WMo5Co7 in R3m, Nb substituting for W, 1 in 4 by DFT-r2SCAN (remark: doubtful) → net spin magnetisation per cell 46.01 μ_B
Cd1 Hg1 Se8 Zn6 in P-42m, antimony on the zinc site (site 1 of 3), 16.7% Sb by DFT-r2SCAN → net spin magnetisation per cell 0.960 μ_B, largest on-site spin moment 0.350 μ_B
Ba2 Ca1 Sr1 Te4 in P2/m, arsenic on the tellurium site (next to 3 Ba, 2 Ca and 1 Sr), 6.25% As by r2SCAN+rVV10 → net spin magnetisation per cell 1 μ_B, largest on-site spin moment 0.600 μ_B
ilmenite CdSnO3 in R-3, neutral cadmium-site vacancy, 40-atom cell by AM05 → net spin magnetisation per cell 2 μ_B, largest on-site spin moment 0.152 μ_B
Gd2 O7 Sn2 in Fd-3m, carbon on the oxygen site (next to 4 Gd), 1 in 28 by DFT-r2SCAN → net spin magnetisation per cell 58 μ_B, largest on-site spin moment 6.942 μ_B
Ca1 O5 V2 in P2_1/m, barium on the calcium site, 1 in 4 by DFT-r2SCAN → net spin magnetisation per cell 0.000 μ_B, largest on-site spin moment 0.771 μ_B
Mg1 O7 Si2 Zr1 in C2, neutral interstitial hydrogen atom, 33-atom cell by DFT-PBEsol → net spin magnetisation per cell 1 μ_B, largest on-site spin moment 0.386 μ_B
Ba3 Hf2 Mo1 O9 in P-3m1, neutral oxygen-site vacancy (next to 1 Hf and 1 Mo), 30-atom cell by HSEsol → net spin magnetisation per cell 6 μ_B, largest on-site spin moment 1.704 μ_B